r2SCAN ΔSCF on r2SCAN+rVV10 geometries gives a C atom (bonded to 3 H and N; one of 8 alike) of intact adsorbed Hf(NMe2)4 on fluorinated m-HfO2(001) with 7.6 bridging F/nm² (coverage 0.95 per nm²) (remark: not checked against measurements; one of several forms of this termination; the surface is metastable, as it has a lower form) a carbon 1s core-electron binding-energy shift relative to C bonded to 3 H and N in gaseous Hf(NMe2)4, averaged over 8 such atoms of -0.12 eV, a ΔBE_initial(C 1s) vs. C bonded to 3 H and N in gas-phase Hf(NMe2)4, 8-atom mean of 0.96 eV and a ΔEFS(C 1s) vs. ⟨C(3 H, N)⟩ over 8 atoms in Hf(NMe2)4(g) of -1.08 eV.
PBEsol ΔSCF on r2SCAN+rVV10 geometries predicts that a C atom (in C3H8O3V; bonded to H, O and 2 C) of the adsorbed product of the step O-VO(OiPr)2* + H2O → O-VO(OH)(OiPr)* + iPrOH (earlier: VO(OiPr)3 binds at O-H and loses OiPr as iPrOH) on low-cristobalite SiO2 (101) facet terminated by single silanols at 4.9/nm² (coverage 0.61 per nm²) (remark: not checked against measurements; the product may have lower forms) has a core-level C 1s binding-energy shift (relative to C bonded to H, O and 2 C in gaseous VO(OiPr)3) of 0.18 eV.